Computed values

- Ba₂NbO₆Sc in P4/mmm, no. 123, uniaxial strain ∥ [110]: +3%: PBEsol (remark: doubtful: two programs disagree under PBEsol) direction-averaged hole mass mh (harmonic mean) 0.783 m0
- Ge₄MoTi₃ in R3, no. 146, constrained to the MoMn₃Ge₄ lattice: PBEsol average nearest-neighbor distance 2.470 angstrom, average distance from the Ti site to its 13 nearest neighbors 2.733 angstrom
- AsB₂N in R3m, no. 160: PBEsol E_f 0.06 eV/atom
- TiVGe4 in F222, +1.6% uniaxial strain along [100]: PBE density of electronic states g(E) within roughly 0.2 eV on either side of the Fermi level 0.467 states/eV per atom, total energy per atom referenced to zero strain 2.046 meV atom⁻¹, applied uniaxial stress (σ > 0 for tension) 2.717 GPa
- NbO₆Sr₂Ti in P4/mmm, no. 123, +3% biaxial (110) strain at constant perpendicular cell length: PET-OMAD-S (machine-learned potential) total energy per atom referenced to zero strain 26.81 meV atom⁻¹, average in-plane stress (tensile positive) 10.75 GPa
- STl₂, 2D slab: WC electron affinity (EA) 3.49 eV
- TaZr5C4Si2 in P-3m1: PET-OMat-S (machine-learned potential) cell volume per atom 14.8 Å3/atom
- AlAs₃Ga₂ in Cm, no. 8, Cm atomic arrangement with 50% mixed pairs: GFN1-xTB (tight binding) G_Hill 28.05 GPa, isotropic Young's modulus in the Voigt–Reuss–Hill (VRH) scheme 72.66 GPa
- cubic Br₆Rb₂Sn, (110) plane strained biaxially by -0.5%: PET-OMat-S+D3(BJ) (machine-learned potential) cell volume per atom 33.9 Å3/atom
- Hf₂O₁₂Si₃Zr in P1, no. 1: PBE (remark: doubtful: it includes the strain energy of another functional's geometry) E_f -3.08 eV/atom
- Au₂GaGd₂P in P6̄m2, no. 187: r2SCAN magnetization M 2.42 Bohr magnetons per atom
- α-La₂S₃: HSE03 computed direct band gap 1.388 eV [observed: La2S3 (γ, Th3P4-defect structure, I-43d): optical gap = 2.9 eV]